According to one-shot HSE06 on r2SCAN+rVV10 orbitals and geometries, an isolated slab with 6 metal-atom layers built from bulk antipolar Pbca HfO2 in the (001) orientation (indexed with a = 10.0 Å, b = 5.2 Å, c = 5.0 Å, coverage of 5 H2O per 52 Å² on each surface) (remark: this method missed its lab check; some molecules are loosely bound and turn easily; sensitive to the arrangement of H; the k-mesh can miss a band edge) has an ionisation energy (from the bulk band edge, mean of both faces) of 7.09 eV.
At the r2SCAN+rVV10 level, a polar o-phase (Pca21) ZrO2 (111) film with 5 layers of metal ions and vacuum on both sides (P ∥ c, 2 × (O → NH) per face, 46 Å² cell) (remark: not checked against measurements; sensitive to the arrangement of H; the k-mesh can miss a band edge) shows an ionisation energy (polarization's positive face) of 4.78 eV, an ionisation energy (polarization's negative face) of 6.19 eV, an electron affinity (polarization's positive face) of 1.75 eV, an electron affinity (polarization's negative face) of 3.15 eV and a calculated band gap (counting any surface states) of 3.04 eV.
At the r2SCAN+rVV10 level, a polar o-phase (Pca21) Hf0.5Zr0.5O2 (101) film with 8 layers of metal ions and vacuum on both sides (polar direction c, Hf/Zr/Hf/Zr plane sequence, each surface loses 1 O and gains as many NH per 37 Å² cell) (remark: not checked against measurements; sensitive to the arrangement of H; the k-mesh can miss a band edge) shows an ionisation energy (polarization's positive face) of 4.69 eV, an ionisation energy (polarization's negative face) of 6.28 eV, an electron affinity (polarization's positive face) of 1.75 eV, an electron affinity (polarization's negative face) of 3.35 eV and a calculated band gap (counting any surface states) of 2.94 eV.